Calculated properties

Within r2SCAN+rVV10, CoAl2Se4 in P21/c is found to have a net magnetic moment μ of 0.00 μB per atom.
MgNb2Si in P42/mmc was studied in DFT (r2SCAN), where its net magnetic moment μ equals 0.00 μB per atom.
MgTa2N4 in Cm was studied in DFT (r2SCAN), where its net magnetic moment μ equals 0.00 μB per atom.
tetragonal Mn2B in I4/mcm was studied in DFT (r2SCAN), where its net magnetic moment μ equals 0.02 μB per atom.
Sr2FeAuS4 in P4/mmm was studied in DFT (r2SCAN), where its net magnetic moment μ equals 0.00 μB per atom.
Li2Ca5As2S3 in R-3m was studied in r2SCAN+rVV10, where its net magnetic moment μ equals 0.00 μB per atom.
CaIn2O2 in P-3m1 was studied in DFT (r2SCAN), where its net magnetic moment μ equals 0.00 μB per atom.
Within r2SCAN+D4, Sb2Po2Se in P-3m1 is found to have a net magnetic moment μ of 0.00 μB per atom.
Within DFT (r2SCAN), CrOsO4 in P21212 is found to have a net magnetic moment μ of 0.00 μB per atom.
Within r2SCAN+rVV10, LaNbF7 in P21 (remark: the magnetic order is undecided) is found to have a net magnetic moment μ of 0.00 μB per atom.
Within r2SCAN+rVV10, Rh2GeS5 in P-1 is found to have a net magnetic moment μ of 0.00 μB per atom.
Within r2SCAN+U, MgW2O6 in Pmn21 is found to have a net magnetic moment μ of 0.00 μB per atom.
Zr2GeO2 in Pmma was studied in DFT (r2SCAN), where its net magnetic moment μ equals 0.00 μB per atom.
Within DFT (r2SCAN), WTc2Si in Fm-3m is found to have a net magnetic moment μ of 0.00 μB per atom.
Within r2SCAN+rVV10, HfGeAs2 in P4/nmm is found to have a net magnetic moment μ of 0.00 μB per atom.
Within DFT (r2SCAN), La2MgIn in Pm-3m is found to have a net magnetic moment μ of 0.00 μB per atom.
Within DFT (r2SCAN), Y2TiN2 in P1 is found to have a net magnetic moment μ of 0.00 μB per atom.
La6NbNi in Imma was studied in DFT (r2SCAN), where its net magnetic moment μ equals 0.04 μB per atom.
Ho2Cr2O7 in I41/a was studied in r2SCAN+U (remark: 4f moments left out), where its net magnetic moment μ equals 0.36 μB per atom.
Y2MoO5 in Immm was studied in DFT (r2SCAN), where its net magnetic moment μ equals 0.00 μB per atom.
Within r2SCAN+rVV10, Zn2Al2PN5 in Pc is found to have a net magnetic moment μ of 0.00 μB per atom.
Sc2MoN in P21/m was studied in DFT (r2SCAN), where its net magnetic moment μ equals 0.00 μB per atom.
Within r2SCAN+rVV10, La2Mg2Te5 in Pnma is found to have a net magnetic moment μ of 0.00 μB per atom.
Within DFT (r2SCAN), ordered In0.5GaAl0.5O3 in P2/m is found to have a net magnetic moment μ of 0.00 μB per atom.